- glassy InGaZnO4, O atom (bonded to 1 In and 3 Ga; to 1 In and 2 Ga without the defect; 3.41 Å from the defect) at an O vacancy (charge 0; the missing O was bonded to 1 In, 1 Ga and 2 Zn; nearest metals In at 1.7 Å, Ga at 1.7 Å, Zn at 2.4 Å, Zn at 2.8 Å and In at 3.6 Å): LAK on r2SCAN geometries (remark: such values missed their lab check; a learned potential made the glass) ¹⁷O quadrupole coupling constant (C_Q) 1.98 MHz
- a 5-layer stack of WSe2 in AbA CaC AbA CaC AbA stacking, sites lettered from the bottom, anions in capitals: HSE06 on r2SCAN+rVV10 geometries (remark: not checked against measurements) theoretical band-gap energy 1.64 eV
- Hf(NEt2)4 adsorbed on TiN(111), with a full layer of O in the places of the next N, and H on one O in three, molecular adsorbate, areal density 0.62 nm⁻²: r2SCAN+rVV10 (remark: an idealized termination; at best metastable, as a reacted form is lower in r2SCAN+rVV10) substrate deformation energy E_def,sub 0.16 eV, adsorbate deformation energy 0.39 eV, adsorbate-surface interaction energy E_int at the adsorbed geometry -1.99 eV, change in nonlocal dispersion energy on adsorption -1.07 eV
- phosphosilicate glass with one P to eight Si (modelled as Si32P4O74), reaction P-O + H2 → P-H + H-O of one molecule with one P-O bond, at one 1.58 Å bond picked for a low transition state, with the attacked P bonded to 4 O, and the leaving O to 1 P and 1 Si at an angle of 143° to the bond: r2SCAN on r2SCAN+rVV10 geometries (remark: barely checked against measurements; the glass is a bond-switching model; probably about 0.2 eV too low, to judge by coupled cluster on molecules; the highest of 2 saddles; the H passes by way of another atom; a higher saddle may lie on the way) energy of the transition state with respect to the separated reactants (free molecule and glass) 2.16 eV, energy barrier relative to the most stable pre-reaction complex at the bond 2.09 eV
- the aqueous oxidation of the Si-H bond of SiH3-H by peracetic acid, 3 further explicit waters, etchant at 1 mol/L, one-step oxidation: r2SCAN-D4/SMD//B3LYP-D4 (remark: this method missed its lab check; the change with temperature is unreliable) log10 of the per-bond transition state theory rate in s⁻¹ at 80 °C in 1 M etchant -1.9
- wurtzite AlN with Y on 16.7% of the cation sites, with the dopants filling adjacent basal planes in turn, stress-free, Al40Y8N48 cell, single domain: LDA (remark: not checked against measurements) piezoelectric coefficient e33 1.48 C/m², piezoelectric coefficient e31 -0.49 C/m², piezoelectric coefficient e15 -0.61 C/m², substrate-clamped piezoelectric coefficient (e31,f) -1.07 C/m²
- SiH4/OH:4H-SiC(0001), with each top-layer Si bonded to a single OH, molecular adsorbate, areal density 1.02 nm⁻²: rev-vdW-DF2//r2SCAN+rVV10 (remark: not checked against measurements; an idealized termination) adsorption energy E_ads (negative = exothermic) -0.18 eV
- cubic HfO2 (111) slab model (space group P-43m, 3 cation layers, no substrate), clean surface, symmetry-constrained: one-shot HSE06 on r2SCAN+rVV10 orbitals and geometries (remark: this method missed its lab check; keeps its phase only while its symmetry is held; the k-mesh can miss a band edge) bulk-based ionization potential (IP) of the surface with higher E_vac 8.43 eV, ionisation energy I from bulk Ev at the face with lower E_vac 8.40 eV
- decomposition of CH3NH2* to CH3NH* and H* on the Sc/Si-terminated (010) surface of ScSi indexed with c < a < b: rev-vdW-DF2 breaking N-H bond distance at the TS 1.55 Å, rigid-slab imaginary frequency at the first-order saddle point, given as a positive number 1059 cm⁻¹, Bader charge on the adsorbate in the transition state (net) -0.70 e, ΔZPE‡ (forward) -0.24 eV
- breakup of the free negative ion MoClBr⁻ into MoBr⁻ and Cl fragments: ωB97M-V//ωB97X-D3(BJ) (remark: not checked against measurements) D(0 K) 5.13 eV
- amorphous oxide with a metal composition of In:Ga:Zn = 3:1:2, Zn atom (bonded to 3 O; to 4 O without the defect; 1.70 Å from the defect) at an O vacancy (charge 0; the missing O was bonded to 2 In and 2 Zn; nearest metals Zn at 1.7 Å, In at 2.0 Å, Zn at 2.3 Å, In at 2.5 Å and In at 3.2 Å): r²SCAN (remark: such values missed their lab check; a learned potential made the glass; it may ionize in a larger cell) nuclear quadrupole coupling constant C_Q of ⁶⁷Zn 21.5 MHz, EFG asymmetry parameter η 0.43
- gaseous PtOF⁺, triplet, cation of: fluorooxoplatinum: ωB97X-D3(BJ) Hirshfeld charge of the platinum atom 1.09 e, Hirshfeld charge of the oxygen atom 0.03 e, Hirshfeld charge of the fluorine atom -0.12 e, unpaired spin population on platinum from Hirshfeld analysis 1.13, unpaired spin population on oxygen from Hirshfeld analysis 0.87, unpaired spin population on fluorine from Hirshfeld analysis 0.00
- otherwise clean Si(001)-2×1 under −3.0% in-plane strain, reaction H* + H* → H2(g) (recombinative desorption) at neighbouring atoms of two dimers in one row (Si-H and Si-H), in-plane supercell area 2.22 nm²: transition-state theory on r2SCAN+rVV10 (remark: this method missed its lab check on barriers; a state with two lone dangling bonds may have a lower, spin-polarized form) log10(k/s⁻¹) at 400 °C -1.4, log10(k/s⁻¹) at 600 °C 2.0, log10(k/s⁻¹) at 800 °C 4.1, log10(k/s⁻¹) at 1000 °C 5.6
- RuAl (CsCl prototype), Σ5 (310)[001] symmetric tilt GB, Mn on Al site, one impurity atom per 0.84 nm²: PBEsol (remark: not checked against measurements; the host has moments that may be an artifact) Δ(2γ_int) per solute atom in the Rice-Wang model, solute at its most stable site on either fracture surface (negative = embrittling) 0.21 eV
- single Se atom on a freestanding h-BN monolayer with one B vacancy, at its landing spot on the sheet: RPBE-D3(0) on r2SCAN+rVV10 geometries net spin magnetisation 1 μ_B
- CuAl2 (space group I4/mcm), C-H pair (interstitial C and interstitial H), θ phase structure, 96-site supercell: PBEsol on rescaled r2SCAN geometries (remark: not checked against measurements) maximum binding energy among the configurations examined (attraction positive) 0.135 eV
- amorphous Al2O3 with 7.2 F per nm², reaction Al* + TMEDA(g) → Al(TMEDA)* (TMEDA = tetramethylethylenediamine) at a top Al atom (originally bonded to 2 O and 2 F), 1.11 nm² cell: RPBE//r2SCAN+rVV10 (remark: not checked against measurements; one patch of a glass that a learned potential made; the surface is metastable, as it has a lower form) energy of reaction for ligand uptake -0.20 eV
- loss of F⁻ from RuF2Cl on gas-phase electron attachment to leave neutral RuFCl: B2GP-PLYP-D3(BJ)//ωB97X-D3(BJ) (remark: not checked against measurements) thermochemical threshold Eth(0 K) -0.02 eV
- wurtzite gallium nitride, Se_N defect, in the q = +1 charge state: PBEsol Se self-force constant along the softest principal axis 16.6 eV/Å², on-site IFC of Se (intermediate axis) 16.6 eV/Å², on-site force constant of Se along the stiffest direction 17.1 eV/Å²
- antipolar orthorhombic (Pbca) Hf0.5Zr0.5O2 with Yb on 12.5% of the cation sites and compensating vacancies on 3.12% of the O sites, stress-free, one quasi-random Hf14Zr14Yb4O62 cell: r2SCAN+rVV10 (remark: not checked against measurements) smallest pseudocubic lattice constant 5.052 Å, second-longest pseudocubic lattice parameter 5.116 Å, pseudocubic long-axis length 5.249 Å
- complex of one oxygen vacancy and 2 additional hydrogen atoms near the boundary between an amorphous Al2O3 film and bixbyite-phase In2O3(001), 0.1 Å into the a-Al2O3 from interface 1: HSE06 (remark: one site in one model; one charge is only metastable; the passivant doesn't stay bonded at the defect; the defect moves or rebonds away from this site; includes a wider rearrangement of the stack; an unsure charge correction; this method missed its lab check) EV-referenced ε(+4/+3) of bixbyite In2O3 3.47 eV
- dried amorphous SiO2 substrate with exposed, strained silicon sites and 1.4 × 10¹⁴ free OH groups per cm², O atom (bonded to H and C) of intact adsorbed HCOOH, surface coverage 0.69 nm⁻²: r2SCAN ΔSCF on r2SCAN+rVV10 geometries (remark: its lab check passed, but had no case like this; one small patch, and a learned potential made the glass; the surface is metastable, as it has a lower form; at best metastable, as a reacted form is lower; less sure, as electrons probably drifted into a level that the hole pulls down) O 1s binding energy (referenced to the vacuum level of the adsorbate-free surface, calibrated to one measured line) 542.60 eV, oxygen 1s core-electron binding energy shift (ΔCEBE) from the same level in the substrate 4.43 eV, ΔBE_final(O 1s) vs. substrate peak 0.71 eV
- the reaction W((CH3)3CN)2(N(CH3)2)2(g) → W(s) + 3/2 CH3C(CH2)CH3(g) + 2 CH3NCH2(g) + 2 HCN(g) + 3 H2(g): ωB97M-V with measured sublimation enthalpies (remark: this method missed its lab check) reaction enthalpy at 298 K 5.73 eV
- H at the (11-24)[1-100] symmetric tilt grain boundary in hcp Ru, one solute atom per 0.65 nm²: RPBE (remark: only its sign in r2SCAN was checked against measurements) Δ(2γ_int) per solute atom in the Rice-Wang model, solute at its most stable site on either fracture surface (negative = embrittling) -0.50 eV
- Ir(111), with a quarter layer of O in fcc hollows (2×2), Al atom (bonded to 2 C and Cl, and to O of the surface) of intact adsorbed AlMe2Cl, coverage 0.98 per nm²: r2SCAN+rVV10 (remark: at best metastable, as a reacted form is lower) bonded Al–C distance 1.95 Å, bonded Al–Cl distance 2.35 Å, r(Al_ads–O_surf) 1.85 Å, height above the topmost non-hydrogen atom of the adsorbate-free surface 1.8 Å
- CaNi2Si2 (space group I4/mmm, tetragonal), r2SCAN-optimized geometry: r2SCAN + Boltzmann transport with a constant mean free path (remark: this method missed its lab check; the bands' parts of the mean Hall coefficient nearly cancel, so unequal scattering could change even its sign) ordinary RH (B ∥ a, B → 0, 295 K) 0.223 ×10⁻¹⁰ m³/C, initial slope dρ_H/dB of the ordinary Hall resistivity at 295 K for B ∥ c (negative if electron-like) 0.935 ×10⁻¹⁰ m³/C, direction-averaged ordinary low-field Hall coefficient RH at 295 K (negative for electrons) 0.461 ×10⁻¹⁰ m³/C
- gas-phase reaction HfMe4 + H2O → HfMe3(OH) + CH4: CCSD(T)//PBE0-D3(BJ) (remark: not checked against measurements; a structure keeps a stray imaginary mode; the reactants first form a complex; the barrier from the reactants' complex may be much higher) enthalpy of activation at 298 K (one step, relative to separated reactants) -11.8 kJ/mol
- the gas-phase dissociative ionization e⁻ + MoCpMe(CO) → MoCp(CO) + CH3⁺ + 2 e⁻: PBE0-D3(BJ)//ωB97X-D3(BJ) (remark: not checked against measurements; a ground state's spin is unsure) thermochemical threshold Eth(0 K) 12.38 eV
- adsorbate-free Cu(111) against model SiOCH (methylated a-SiO2, 2.8 Si-bound CH3 and 1.4 OH per square nanometre), initial uptake of Co(CO)3(NO) with no inhibitor, precursor pressure at the surface 10 Pa: transition-state theory on optB88-vdW//r2SCAN+rVV10 (no better than guessing on published processes) (remark: r2SCAN+rVV10 missed its lab check on sticking probabilities; first steps on ideal surfaces, not a film's selectivity; one patch of a glass that a learned potential made; the limits are for a further step that takes 1 s or no time; the slab may have a lower form; this approach missed its lab check on selectivity) lower bound on the uptake rate on Cu(111) relative to that on SiOCH at 150 °C, as log10 10.3, lower bound on the uptake rate on Cu(111) relative to that on SiOCH at 250 °C, as log10 5.8, lower bound on the uptake rate on Cu(111) relative to that on SiOCH at 350 °C, as log10 3.4, orders of magnitude by which uptake on Cu(111) is faster than on SiOCH at 150 °C, upper limit 13.8, orders of magnitude by which uptake on Cu(111) is faster than on SiOCH at 250 °C, upper limit 11.3, orders of magnitude by which uptake on Cu(111) is faster than on SiOCH at 350 °C, upper limit 9.4
- process H2O + GeF(GeH3)3 → GeH4 + GeF(OH)(GeH3)2 in the aqueous phase, un-ionized molecules at 1 M in pure water, without explicit solvation: r2SCAN-D4/SMD//B3LYP-D4 (remark: checked against only a few measurements) reaction Gibbs energy ΔrG at 25 °C -12.2 kJ/mol
- single gas-phase pair of neutral F and Pt atoms, lowest-energy state found, zero impact parameter, as a function of c.m. collision energy: scalar-relativistic PBE0 (remark: not checked against measurements) classical turning point at 1000 eV 0.507 Å, classical turning point at 3000 eV 0.3453 Å
- zinc- and silicon-codoped wurtzite AlN, with 8.33% and 8.33% of cation sites occupied, respectively, +1% biaxially strained (0001) film, disorder represented by a single Al40Zn4Si4N48 SQS, concerted polarization flip through the flat-layered hexagonal structure: HSE06 on r2SCAN+rVV10 geometries theoretical band-gap energy (at the transition state) 4.46 eV